platinum dialuminide (PtAl2) (Fm-3m), fluorite-type structure, under a constant hydrostatic tension of 2 GPa, in tension along [100], other stresses relaxed, stress and strain counted from the hydrostatic state by r2SCAN (remark: past the first instability in r2SCAN) => separation of the neighboring aluminum atoms pulled apart most under tensile loading to 10% strain 3.260 Å, separation of the neighboring aluminum atoms pulled apart most under tensile loading to 12.5% strain 3.334 Å, separation of the neighboring aluminum atoms pulled apart most under tensile loading to 15% strain 3.408 Å, separation of the neighboring aluminum atoms pulled apart most under tensile loading to 17.5% strain 3.482 Å, separation of the neighboring aluminum atoms pulled apart most under tensile loading to 20% strain 3.557 Å, separation of the neighboring aluminum atoms pulled apart most under tensile loading to 22.5% strain 3.631 Å